1. ScHfGa6 [P4/mmm]: GGA-PBEsol formation energy -0.5 eV per atom
2. InGa6P5As2 [R3m]: HSE formation energy -0.4 eV per atom
3. KCuS [Cmcm]: r²SCAN formation energy -0.9 eV per atom
4. K2CdGeS4 [C2]: r²SCAN formation energy -1.0 eV per atom
5. BeCd2Hg2Se5 [I-4m2]: PET-OMat-S (machine-learned potential) formation energy -0.4 eV per atom
6. Cs2Se [Fm-3m]: AM05 formation energy -1.1 eV per atom
7. ordered Sr0.75Ca0.25Se2 [P2]: r²SCAN formation energy -1.5 eV per atom
8. HgZn5S6 [C222]: optPBE-vdW formation energy -0.8 eV per atom
9. AuRhF4 [Cmmm]: r²SCAN+D3(BJ)-ATM formation energy -1.2 eV per atom
10. K3AuS2 [R-3c]: r²SCAN formation energy -1.1 eV per atom
11. Cs3H2F [P-3m1]: r²SCAN+D3(BJ)+SOC formation energy -1.2 eV per atom
12. InB3Sb2As2 [Amm2]: HSE formation energy 0.4 eV per atom
13. Pb4HgSe3Te2 [R3m]: r²SCAN formation energy -0.5 eV per atom
14. WSi3O8 [Immm]: r²SCAN formation energy -2.5 eV per atom
15. Ga3AlSb2PN [Pm]: GGA-PBEsol formation energy -0.2 eV per atom
16. In2GaN2As [P3m1]: r²SCAN formation energy 0.1 eV per atom
17. ordered Sr0.5Ca0.5IrSi [P4mm]: r²SCAN formation energy -0.8 eV per atom
18. Pb3SiGe4 [Amm2]: r²SCAN+rVV10+SOC formation energy 0.3 eV per atom
19. BaSn2S3 [I4/mmm]: HSE formation energy -0.9 eV per atom
20. Fe2Ni2Al [R-3m]: TM formation energy -0.2 eV per atom
21. CaSiO2S [P4mm]: LAK formation energy -2.4 eV per atom
22. Mo3Au2 [I4/mmm]: optB86b-vdW formation energy 0.2 eV per atom
23. ordered Ba0.5Ca0.5HOAt [Cm]: r²SCAN formation energy -2.0 eV per atom
24. Ga3PAsSb [P3m1]: PET-MAD-S 1.6 (machine-learned potential) formation energy -0.3 eV per atom
25. Mg4SSe3 [Pmmm]: SevenNet-0 (machine-learned potential) formation energy -1.3 eV per atom
26. Y2AsTe [R3m]: SCAN+rVV10 formation energy -1.7 eV per atom
27. Na7TaO6 [R3]: MACE-MPA-0 (machine-learned potential) formation energy -1.9 eV per atom
28. NbRhCoNi3 [R3m]: GGA-PBEsol (remark: not the ground state) formation energy -0.2 eV per atom
29. LaHf2Ga2 [I4/mmm]: r²SCAN formation energy -0.4 eV per atom
30. ordered HgS0.6Se0.2Te0.2 [Imm2]: r²SCAN formation energy -0.2 eV per atom
31. ordered Mg0.5Hg0.25Zn0.25Te [P3m1]: r²SCAN formation energy -0.7 eV per atom
32. Y2Cu2In [Immm]: r²SCAN+D3(BJ) formation energy -0.4 eV per atom